DFT results

When tetragonal Cu2TlBSe4 [I-4] is calculated with PET-OMAD-S (machine-learned potential), the formation energy is -0.1 eV per atom.
When Sc2AlO [P63/mmc] is calculated with HSE12s, the elastic constant C33 is 221.9 GPa, the elastic constant C44 is 102.8 GPa, the Poisson's ratio (Hill average) is 0.202, the longitudinal speed of sound in a polycrystal is 8.146 km/s, the transverse speed of sound in a polycrystal is 4.976 km/s and the elastic Debye temperature is 655.8 K.
We ran PBEsol on Pb2CdS2Se [P-3m1] and found that its volume is 24 Å³ per atom.
When orthorhombic Y2Sc2AlN5 [Immm] is calculated with PBEsol (remark: without LO-TO splitting), the highest zone-center phonon frequency is 672 cm⁻¹.
We ran r2SCAN on orthorhombic Sc2FeRuIn2 [Amm2] (+3.6% [100] uniaxial strain) and found that its calculated smallest direct gap is 0.320 eV.
When rhombohedral ordered SnSe0.75Te0.25 [R-3m] is calculated with PET-MAD-S 1.6 (machine-learned potential), the formation energy is -0.4 eV per atom.
We ran PET-OMAD-S (machine-learned potential) on monoclinic Ag2ZnSiSTe3 [Cm] and found that its volume is 27 Å³ per atom.
When hexagonal BaNi3Zn2 [P6/mmm] is calculated with MACE-MPA-0 (machine-learned potential) (remark: without LO-TO splitting), the highest zone-center phonon frequency is 204 cm⁻¹.
When GaTeH [P1] is calculated with HISS, the calculated band gap is 2.2 eV.
When tetragonal Hg4SnSe5 [I4/mmm] is calculated with PBEsol, the lowest optical phonon at the zone centre (negative if imaginary) is 24.09 cm⁻¹.
When monoclinic Li2CdSiSe2STe [Cm] is calculated with PBEsol (remark: doubtful), the hole mass (harmonic mean over directions) is 1.113 m_e.
When CsSrCO3F [P-6m2] (+0.75% biaxial strain in the (11-20) plane) is calculated with GAM, the mean electronic relative permittivity is 2.491 and the long-wavelength refractive index (mean over directions) is 1.578.
We ran MS2 on BaPtAs2 [P2/m] and found that its density of states within about 0.2 eV of the Fermi level is 0.122 states/eV per atom.
We ran PBEsol0 on PtN2O2 [R-3m] (+4.5% biaxial strain in the (0001) plane) and found that its calculated smallest direct gap is 4.126 eV.
We ran HLE17 on GeNb3C3Sn [Pmm2] and found that its density of states within about 0.2 eV of the Fermi level is 0.531 states/eV per atom.
We ran HSE06 on Cu4LiI5 [R-3m] and found that its volume is 24 Å³ per atom.